First-principles data

* LaRhNiGa2 (space group P4/nmm), (100) surface, 8.5 Å film: DFT-HSE06 average DOS within approximately ±0.2 eV of the Fermi level 0.539 states/eV per atom
* (11-20) Ni3Cu surface (space group R-3m), 7.4 Å film: DFT-HSE06 average DOS within approximately ±0.2 eV of the Fermi level 0.284 states/eV per atom, spin polarisation near the Fermi level -2.98 %, largest local spin magnetic moment μ_spin 1.075 μ_B
* Ca3CrN3 (space group Cmcm), (001) surface, 10.0 Å film: DFT (LDA) average DOS within approximately ±0.2 eV of the Fermi level 0.353 states/eV per atom, spin polarisation near the Fermi level 42.56 %, largest local spin magnetic moment μ_spin 0.816 μ_B
* FeRh5Ga4 (space group P4/mmm), (110) surface, 6.3 Å film: DFT-PBEsol average DOS within approximately ±0.2 eV of the Fermi level 0.569 states/eV per atom, spin polarisation near the Fermi level -11.25 %, largest local spin magnetic moment μ_spin 3.253 μ_B
* (10-10) Ba5Ca surface (space group P-62m), 6.4 Å film: DFT-PBEsol (remark: doubtful: the cells may differ in a second way, such as a distortion that only some of them made, so their differences needn't come from the stated change) average DOS within approximately ±0.2 eV of the Fermi level 1.847 states/eV per atom
* Sc4NiCu3 (space group P4/mmm), (110) surface, 6.7 Å film: DFT-PBEsol average DOS within approximately ±0.2 eV of the Fermi level 0.899 states/eV per atom
* HfTa5Mo6 (space group Immm), (001) surface, 6.8 Å film: DFT-HSE06 average DOS within approximately ±0.2 eV of the Fermi level 0.760 states/eV per atom
* (100) Ti4Fe surface (space group I4/m), 3.5 Å film: DFT-r2SCAN average DOS within approximately ±0.2 eV of the Fermi level 1.085 states/eV per atom